Computed values

crystal & symmetry & case & method & electronic DOS in a window of about ±0.4 eV centered on the Fermi energy [states/eV per atom] \\
\hline
Ge7C & Pmm2 & P substituting for Ge (site 2 of 5), 7.14% P & HSE06 hybrid DFT & 0.117 \\